{"compound": "Al₄In₂YGd", "space_group": "P4/mmm, #123", "system": "1/1 superlattice", "method": "PET-OMat-S (machine-learned potential)", "formation energy from the elements [eV/atom]": -0.38}
{"compound": "MoPt2-type Pt₂V", "method": "DFT-PBEsol", "Debye temperature derived from elastic moduli [K]": 381.7}
{"compound": "TaS₂", "system": "atomically thin sheet, two monolayers stacked with a 180° twist, sulfur above sulfur", "method": "rev-vdW-DF2", "E_vac − EF [eV]": 6.15}
{"compound": "PbAt₂", "system": "atomically thin sheet", "method": "TPSS", "conduction band minimum below the vacuum level [eV]": 3.74}
{"compound": "ordered K₀.₅Na₀.₅YbSe₂", "space_group": "P6̄m2, #187", "system": "1/1 superlattice", "method": "revTPSS", "CBM effective mass [m_0]": 0.51}
{"compound": "Pt₂FeMo", "space_group": "P4/mmm, #123", "method": "DFT-HSE06", "net magnetization [Bohr magnetons per atom]": 0.90}
{"compound": "SrAlBi2", "space_group": "P4/mmm", "method": "DFT (LDA)", "remark": "doubtful: it includes the strain energy of another functional's geometry", "formation energy from the elements [eV/atom]": -0.33}
{"compound": "PdVTa", "space_group": "P4mm, #99", "system": "1/1 superlattice", "method": "DFT (LDA)", "remark": "doubtful", "n(589 nm)": 3.404}
{"compound": "Ta2Pd5Ir5", "space_group": "P2/c", "system": "2 + 2 superlattice", "method": "HISS", "theoretical Eg [eV]": 0.00}
{"compound": "ScSeF", "space_group": "P4/nmm", "method": "DFT-r2SCAN", "formation energy from the elements [eV/atom]": -2.85}
{"compound": "ordered MnPd₂Si₀.₅Ge₀.₅", "space_group": "Amm2, #38", "system": "1/1 superlattice", "method": "MACE-MPA-0 (machine-learned potential)", "Debye temperature derived from elastic moduli [K]": 301.5}
{"compound": "TlZn₂Ta", "space_group": "P4/mmm, #123", "method": "DFT-r2SCAN", "atomic volume [Å³/atom]": 17.0}